crystal; space group; functional; mean bond length between the Sb site and its 4 nearest neighbours [angstrom]
AlGa2InSb4; Cm; r2SCAN; 2.707
LaSbO4; C2/c; PBEsol; 1.905
AuAg3CsRbSb2; Cm; r2SCAN; 2.645
Al2Ga3N4Sb; Cm; r2SCAN; 2.518